amorphous SiO2 with 4.1 Si-CH3 per nm², etch step (*O)2Si(CH3)2 + HF(g) + NH3(g) → (*O)2SiF(CH3) + CH4(g) + NH3(g) (HF replacing CH3, with NH3 as the proton's relay), at the Si that starts bonded to O at 1.64, O at 1.65, C at 1.84 and C at 1.85 Å, whose 1.84 Å bond breaks, 1.45 nm² cell / transition-state theory on r2SCAN+rVV10 (remark: this method missed its lab check on barriers; a higher saddle may lie on the way; may include the release of crowding strain; one patch of a glass that a learned potential made; one site of one small amorphous model) / log10 of the rate constant of crossing the barrier in s⁻¹ (from the adsorbed state, 25 °C): -13.3 / log10 of the rate constant of crossing the barrier in s⁻¹ (from the adsorbed state, 250 °C): -2.8